| Compound | Symmetry | Case | Functional | Remark | Energy of formation [eV] |
|---|---|---|---|---|---|
| Hf3Fe2Ni | P4/mmm | neutral Hf-site vacancy (next to 8 Fe), 24-site supercell, all Δμ = 0 relative to the elemental phases | r²SCAN-L | doubtful: it includes the strain energy of another functional's geometry | 3.6 |
| MnPt14Pd | P4/mmm | neutral Pt-site vacancy (site 4 of 5), 32-site supercell, all Δμ = 0 relative to the elemental phases | PET-OMat-S (machine-learned potential) | - | 1.1 |
| YCu7O12 | Im-3 | neutral O-site vacancy, 40-site supercell, all Δμ = 0 relative to the elemental phases | GGA-PBEsol | - | 1.1 |
| LiAlSe2 | Pna21 | neutral Se vacancy (site 1 of 2), 32-atom cell, from the pure elements | MACE-MPA-0 (machine-learned potential) | - | 3.4 |
| Cs4TeHI | I4mm | neutral Cs-site vacancy (next to 2 H), 35-site supercell, all Δμ = 0 relative to the elemental phases | r²SCAN+D3(BJ)-ATM | doubtful: it includes the strain energy of another functional's geometry | 2.7 |
| In5Bi | R32 | neutral antisite In on the Bi sublattice, supercell of 24 atoms, under indium-rich conditions | HSE | doubtful: it includes the strain energy of another functional's geometry | 0.1 |
| ZrGaAl2 | P4/mmm | neutral Zr interstitial, 32-atom cell, from the pure elements | LAK | doubtful: it includes the strain energy of another functional's geometry | 2.8 |
| MgRh4Ge6 | I-42m | neutral N interstitial, 33-atom cell, from the pure elements | optB88-vdW | doubtful: it includes the strain energy of another functional's geometry | 1.5 |